First-principles data

[HSE06 + SOC] RuSbP (space group Pmn21, No. 31): undoped Seebeck coefficient with scattering by density of states (300 K) = -266 μV/K, undoped Seebeck coefficient with scattering by density of states (600 K) = -91 μV/K, undoped Seebeck coefficient with scattering by density of states (900 K) = -76 μV/K
[HSE06 + SOC] Ba3Si4 (barium silicide) (space group P42/mnm, No. 136): undoped Seebeck coefficient with scattering by density of states (300 K) = -554 μV/K, undoped Seebeck coefficient with scattering by density of states (600 K) = -304 μV/K, undoped Seebeck coefficient with scattering by density of states (900 K) = -218 μV/K
[r²SCAN + SOC] MgCuAs (space group P4/nmm) (remark: The undoped crystal's own electrons and holes change the coefficient by 10 μV/K or more up to 10¹⁹ per cm³ at 300 K, up to 10²⁰ at 600 K and up to 10²⁰ at 900 K, and the second set's often at heavier doping and lower temperature too. Those values hang on the gap, and on giving electrons and holes the same relaxation time. r2SCAN usually makes a gap too narrow. HSE06 gives these bands a gap of 0.16 eV): undoped Seebeck coefficient with scattering by density of states (300 K) = 98 μV/K, undoped Seebeck coefficient with scattering by density of states (600 K) = 63 μV/K, undoped Seebeck coefficient with scattering by density of states (900 K) = 49 μV/K
[HSE06 + SOC] HgCd3Te4 (mercury cadmium telluride) (space group I-42m, No. 121): undoped Seebeck coefficient with scattering by density of states (600 K) = -719 μV/K, undoped Seebeck coefficient with scattering by density of states (900 K) = -476 μV/K
[hybrid DFT (HSE06)] TlTmSe2 (thallium thulium selenide) (space group R-3m, No. 166): undoped Seebeck coefficient with scattering by density of states (900 K) = 850 μV/K
[r²SCAN + SOC] LiPrGe (lithium praseodymium germanide) (space group P-62m, No. 189) (remark: The undoped crystal's own electrons and holes change the coefficient by 10 μV/K or more up to 10²⁰ per cm³ at 300 K, up to 10²⁰ at 600 K and up to 10²¹ at 900 K, and the second set's often at heavier doping and lower temperature too. Those values, of which some even have their sign reversed, hang on the overlap, and on giving electrons and holes the same relaxation time. r2SCAN can close a real gap. In the DFT code and without spin-orbit coupling, HSE06 gives these bands no gap): undoped Seebeck coefficient with scattering by density of states (300 K) = -58 μV/K, undoped Seebeck coefficient with scattering by density of states (600 K) = -48 μV/K, undoped Seebeck coefficient with scattering by density of states (900 K) = -40 μV/K
[r²SCAN + SOC] ScSeS (space group C2/m, No. 12) (remark: The undoped crystal's own electrons and holes change the coefficient by 10 μV/K or more up to 10¹⁹ per cm³ at 600 K and up to 10²⁰ at 900 K, and the second set's often at heavier doping and lower temperature too. Those values hang on the gap, and on giving electrons and holes the same relaxation time. r2SCAN usually makes a gap too narrow. HSE06 gives these bands a gap of 0.89 eV): undoped Seebeck coefficient with scattering by density of states (300 K) = 99 μV/K, undoped Seebeck coefficient with scattering by density of states (600 K) = -95 μV/K, undoped Seebeck coefficient with scattering by density of states (900 K) = -121 μV/K
[HSE06 + SOC] Ag2CdSiSe4 (space group I-42m, No. 121): undoped Seebeck coefficient with scattering by density of states (900 K) = -749 μV/K
[r²SCAN + SOC] AgP15 (space group P-1) (remark: The undoped crystal's own electrons and holes change the coefficient by 10 μV/K or more up to 10¹⁸ per cm³ at 900 K, and the second set's often at heavier doping and lower temperature too. Those values hang on the gap, and on giving electrons and holes the same relaxation time. r2SCAN usually makes a gap too narrow. HSE06 gives these bands a gap of 1.64 eV): undoped Seebeck coefficient with scattering by density of states (600 K) = -257 μV/K, undoped Seebeck coefficient with scattering by density of states (900 K) = -23 μV/K
[r²SCAN + SOC] As2Se2S (space group R-3m) (remark: The undoped crystal's own electrons and holes change the coefficient by 10 μV/K or more up to 10¹⁸ per cm³ at 600 K and up to 10¹⁹ at 900 K, and the second set's often at heavier doping and lower temperature too. Those values hang on the gap, and on giving electrons and holes the same relaxation time. r2SCAN usually makes a gap too narrow. HSE06 gives these bands a gap of 0.80 eV): undoped Seebeck coefficient with scattering by density of states (300 K) = -861 μV/K, undoped Seebeck coefficient with scattering by density of states (600 K) = -435 μV/K, undoped Seebeck coefficient with scattering by density of states (900 K) = -284 μV/K
[HSE06 + SOC] tetragonal PtS: undoped Seebeck coefficient with scattering by density of states (900 K) = -461 μV/K
[r²SCAN + SOC] antiperovskite Sr3BiN (remark: The undoped crystal's own electrons and holes change the coefficient by 10 μV/K or more up to 10¹⁸ per cm³ at 600 K and up to 10¹⁹ at 900 K, and the second set's often at heavier doping and lower temperature too. Those values hang on the gap, and on giving electrons and holes the same relaxation time. r2SCAN usually makes a gap too narrow. HSE06 gives these bands a gap of 0.58 eV): undoped Seebeck coefficient with scattering by density of states (300 K) = 354 μV/K, undoped Seebeck coefficient with scattering by density of states (600 K) = 170 μV/K, undoped Seebeck coefficient with scattering by density of states (900 K) = 92 μV/K
[HSE06 + SOC] Cu2InAlS4 (copper indium aluminum sulfide) (space group I-42m, No. 121): undoped Seebeck coefficient with scattering by density of states (900 K) = -968 μV/K
[r²SCAN + SOC] Mg3HgTe4 (space group P-43m): undoped Seebeck coefficient with scattering by density of states (900 K) = -754 μV/K
[HSE06 + SOC] Ba3Zr2S7 (barium zirconium sulfide) (space group I4/mmm, No. 139): undoped Seebeck coefficient with scattering by density of states (600 K) = -1040 μV/K, undoped Seebeck coefficient with scattering by density of states (900 K) = -722 μV/K
[HSE06 + SOC] Ca2Pd2Ge (calcium palladium germanide) (space group Fdd2, No. 43): undoped Seebeck coefficient with scattering by density of states (300 K) = 45 μV/K, undoped Seebeck coefficient with scattering by density of states (600 K) = 62 μV/K, undoped Seebeck coefficient with scattering by density of states (900 K) = 55 μV/K